- titanium tin oxide (TiSn₇O₁₆) (space group Immm), Cr on the Sn site: r2SCAN, against HSE06's band edges donor energy level below the bottom of the conduction band 2.29 eV, acceptor CTL w.r.t. VBM 2.17 eV, deepest defect level measured from the nearest band edge 1.22 eV